Calculated properties

monoclinic CrTiF5 (C2/c) was studied in r2SCAN, where its net moment equals 0.00 μB per atom. Experiment gives it a saturation moment per atom of 0.254 μB (spontaneous, extrapolated to 0 K).
Within r2SCAN+U, double perovskite Gd2NiRuO6 is found to have a net moment of 0.00 μB per atom.